First-principles data

bare AlN(10-10), surface Al atom (bonded to 3 N, and to O of the adsorbate; level with the adsorbate-free surface's top heavy atom; Al-N 1.78 to 1.92 Å, Al-adsorbate O 1.82 Å) beside intact adsorbed W(CO)6, coverage 1.08 per nm² by PBEsol ΔSCF on r2SCAN+rVV10 geometries (remark: its lab check passed, but had no case like this; at best metastable, as a reacted form is lower; a bond of the surface opens) -> Al 2p3/2 binding energy shift relative to the substrate peak 0.05 eV